Calculated properties

1. Lu$_2$O$_2$S (lutetium oxysulphide) [P-3m1, no. 164]: r²SCAN, averaged at 300 K, over all directions mean hole effective mass m$_h$* 0.98 m₀
2. YWN$_3$ [C2/c, no. 15]: r²SCAN, averaged at 300 K, over all directions mean hole effective mass m$_h$* 1.14 m₀
3. laurionite (lead chloride hydroxide): r²SCAN, averaged at 300 K, over all directions mean hole effective mass m$_h$* 1.64 m₀